Calculated properties

According to r2SCAN, cubic BaSrTaNbO$_{6}$ [#216] (remark: doubtful: the cell and its end members may not have kept one structure) has a ΔH$_{mix}$ relative to Ba$_{2}$TaNbO$_{6}$ (Fm-3m) and Sr$_{2}$TaNbO$_{6}$ (Fm-3m) of 3.862 meV/atom.